LDA (VWN) gives InSr2SbN4 [No. 12] a calculated energy gap of 0.39 eV.
GFN1-xTB (tight binding) predicts that InAl4P5 [R3m] (-1% uniaxial strain along [0001]) has a mean atomic volume of 22.4 Å³ per atom.
PBEsol gives GaP [No. 166] (remark: doubtful) a direction-averaged optical dielectric constant of 12.63 and a n_avg (long-wavelength limit, mean over directions) of 3.554. Measurements on GaP (F-43m) find an electronic permittivity of 9.1 (300 K). Measurements on GaP (zincblende, F-43m) find a refractive index of 3.452 (about 540-590 nm where possible).
r²SCAN predicts that SnSiO4 [No. 150] (remark: doubtful: it includes the strain energy of another functional's geometry) has a formation enthalpy of -2.20 eV/atom.
r²SCAN predicts that rocksalt LaTe [No. 225] (+1.5% biaxial strain in the (110) plane, other dimensions held) has a ⟨dNN⟩ of 3.270 Å, a shortest Te–neighbor distance in the first coordination shell of 3.270 Å and a first-shell Te bond distance (max.) of 3.294 Å.
MACE-MPA-0 (machine-learned potential) gives AgPSe2 [C2/m] (remark: doubtful: it relaxed to a cell whose proportions differ from the given one's by over 8%) a polycrystalline shear modulus in the Voigt-Reuss-Hill approximation of 7.85 GPa, a Hill-averaged Young's modulus of 21.32 GPa, a Poisson's ratio (Voigt–Reuss–Hill average) of 0.358, a polycrystalline longitudinal elastic wave velocity vl of 2.635 km/s, a polycrystalline shear wave velocity of 1.240 km/s and a Debye characteristic temperature from elastic data of 143.8 K.
MACE-MPA-0 (machine-learned potential) predicts that FeMo4Se8 [No. 216] has a polycrystalline longitudinal elastic wave velocity vl of 4.525 km/s, a polycrystalline shear wave velocity of 2.414 km/s and a Debye characteristic temperature from elastic data of 293.0 K.
PBE predicts that SnGeSb4Te8 [No. 8] (remark: doubtful: it includes the strain energy of another functional's geometry) has a formation enthalpy of -0.05 eV/atom.
EAM (force field) predicts that Co2PtNi2 [R-3m] (-0.8% biaxial strain in the (0001) plane) has a mean atomic volume of 11.7 Å³ per atom.
PW91 predicts that B2 WMo [Pm-3m] (remark: doubtful: it includes the strain energy of another functional's geometry) has a total energy with respect to the Cmme structure of -11.72 meV per atom.
LDA predicts that Hf3Zr3C2N2 [Pm] (-0.8% biaxial strain in the (010) plane) has a first-shell N bond distance (max.) of 2.295 Å and an ε⊥ (normal to the (010) plane) of 0.392 %.
PBE gives Ni4HgCdO8 [No. 216] (remark: doubtful: it includes the strain energy of another functional's geometry) a formation enthalpy of -0.68 eV/atom.